At the PET-OMAD-S (machine-learned potential) level, the neutral P self-interstitial in InGa5Al2P8 (Pm) (32-atom supercell, referenced to the pure elements) shows an E_form of 2.9 eV. At the MACE-MPA-0 (machine-learned potential) level, a neutral vacancy on the Pt sublattice (next to 4 Mg and 8 Pt) in MgPt6Sn (P4/mmm) (32-atom supercell, referenced to the pure elements) shows an E_form of 1.9 eV. At the GGA-PBEsol level, a neutral vacancy on the Sc sublattice (site 3 of 4) in YSc4In3N8 (Pm) (32-atom supercell, referenced to the pure elements) (remark: doubtful) shows an E_form of 9.3 eV. According to MACE-MPA-0 (machine-learned potential), neutral antisite Ta on the Mo sublattice (next to 6 Se) in Ta2Mo2Se5Te3 (P3m1) (36-atom supercell, referenced to the pure elements) (remark: doubtful: it includes the strain energy of another functional's geometry) has an E_form of -0.5 eV. At the SOGGA level, neutral interstitial N in NiSbAs (Pmn21) (24-atom supercell, referenced to the pure elements) (remark: doubtful: it includes the strain energy of another functional's geometry) shows an E_form of 1.9 eV. According to TM, a neutral Se vacancy (site 3 of 3) in Ag2FeGeSe4 (Pmn21) (32-atom cell, from the pure elements) (remark: doubtful: it includes the strain energy of another functional's geometry) has an E_form of 1.8 eV. According to PET-OMAD-S (machine-learned potential), the neutral Au self-interstitial in Au5Ag7 (Pmm2) (supercell size: 36 atoms, chemical potential limit: Ag-rich) has an E_form of 4.1 eV. According to r²SCAN, a neutral vacancy on the Si sublattice in BaMg4Ge2Si (P4/mmm) (32-atom supercell, referenced to the pure elements) has an E_form of 2.1 eV. At the r²SCAN level, a neutral vacancy on the Ni sublattice (site 1 of 3) in NbNi7 (P-6m2) (supercell size: 24 atoms, chemical potential limit: Nb-rich) shows an E_form of 1.6 eV. According to GGA-PBEsol, a neutral W-on-Nb antisite in NbWCo4 (P-3m1) (36-atom cell, from the pure elements) has an E_form of 0.5 eV. According to r²SCAN, a neutral vacancy on the Mo sublattice in MoO3 (Pnna) (supercell size: 32 atoms, chemical potential limit: O-rich) (remark: doubtful: it includes the strain energy of another functional's geometry) has an E_form of 3.5 eV. According to r2SCAN+rVV10, a neutral vacancy on the Ti sublattice (next to 1 C and 5 N) in Ti4CrCN4 (C2/m) (30-atom supercell, referenced to the pure elements) (remark: not the ground state; doubtful: it includes the strain energy of another functional's geometry) has an E_form of 4.1 eV. At the PET-OMAD-S (machine-learned potential) level, a neutral Cu-on-Al antisite in Rh2CuAl (P4/mmm) (32-atom cell, from the pure elements) shows an E_form of 2.7 eV. According to GGA-PBEsol, a neutral Ca vacancy in CaAuZn3 (C2/c) (30-atom cell, from the pure elements) has an E_form of 2.6 eV. At the GGA-PBEsol level, neutral antisite Al on the Rh sublattice in Ca2RhAl3 (P63/mmc) (36-atom supercell, referenced to the pure elements) shows an E_form of 1.3 eV. At the WC level, a neutral Ag-on-Pt antisite in PtPd2Ag3 (P-3m1) (36-atom cell, from the pure elements) (remark: doubtful: it includes the strain energy of another functional's geometry) shows an E_form of -0.3 eV. At the r2SCAN+D3(BJ)-ATM level, neutral antisite P on the Al sublattice (site 1 of 2) in InAl2BP4 (R3m) (32-atom supercell, referenced to the pure elements) shows an E_form of 3.2 eV. According to HSE, the neutral La self-interstitial in La2Se3 (P21/m) (supercell size: 30 atoms, chemical potential limit: Se-rich) (remark: doubtful: it includes the strain energy of another functional's geometry) has an E_form of 5.1 eV. At the GGA-PBEsol level, a neutral Ge-on-C antisite (site 2 of 3) in Ge4Si5C3 (P3m1) (36-atom cell, from the pure elements) shows an E_form of -0.7 eV. At the GGA-PBEsol level, a neutral vacancy on the Ca sublattice in CaScAu4Al2 (R-3m) (32-atom supercell, referenced to the pure elements) shows an E_form of 2.4 eV. According to MACE-MPA-0 (machine-learned potential), a neutral Ca vacancy (next to 3 Ca, 1 In and 12 Rh) in Ca3Rh8In (Cm) (36-atom cell, from the pure elements) has an E_form of 3.3 eV. At the HSE level, a neutral vacancy on the Mo sublattice (site 3 of 5) in WMo11 (Immm) (supercell size: 24 atoms, chemical potential limit: Mo-rich) (remark: doubtful: it includes the strain energy of another functional's geometry) shows an E_form of 4.0 eV. According to r²SCAN, a neutral vacancy on the Cd sublattice (site 2 of 2) in Cd2Zn4S3Se3 (Pm) (24-atom supercell, referenced to the pure elements) has an E_form of 3.7 eV. According to HSE, a neutral vacancy on the Rh sublattice (site 1 of 2) in Rh3Cu (I4/mmm) (supercell size: 32 atoms, chemical potential limit: Cu-rich) (remark: doubtful: it includes the strain energy of another functional's geometry) has an E_form of 2.7 eV. According to vdW-DF-cx, a neutral In vacancy (site 1 of 2) in In2GaN3 (R3) (24-atom cell, from the pure elements) (remark: doubtful: it includes the strain energy of another functional's geometry) has an E_form of 6.1 eV. At the r2SCAN+rVV10 level, a neutral Ti vacancy in TiGeO4 (Pmc21) (24-atom cell, from the pure elements) (remark: doubtful: it includes the strain energy of another functional's geometry) shows an E_form of 14.1 eV. At the AM05 level, the neutral Sb self-interstitial in CdSnAsSb (I212121) (32-atom supercell, referenced to the pure elements) (remark: doubtful: it includes the strain energy of another functional's geometry) shows an E_form of 2.2 eV. According to r2SCAN+D3(BJ)-ATM, a neutral N vacancy (site 2 of 2) in ScInN2 (Pmc21) (32-atom cell, from the pure elements) (remark: doubtful: it includes the strain energy of another functional's geometry) has an E_form of 2.8 eV. According to r²SCAN, a neutral vacancy on the C sublattice (site 2 of 7) in Hf3Nb3TiC7 (Cm) (42-atom supercell, referenced to the pure elements) has an E_form of 0.0 eV. At the PET-OMat-S (machine-learned potential) level, a neutral vacancy on the Al sublattice (site 1 of 3) in GaAl3Sb4 (Pm) (32-atom supercell, referenced to the pure elements) shows an E_form of 2.3 eV. At the GGA-PBEsol level, a neutral vacancy on the Pd sublattice (12-fold site) in Pd5SnSi (P4/mmm) (28-atom supercell, referenced to the pure elements) shows an E_form of 1.3 eV. According to r²SCAN, a neutral La vacancy in LaGaSe2 (Pmc21) (32-atom cell, from the pure elements) has an E_form of 6.2 eV.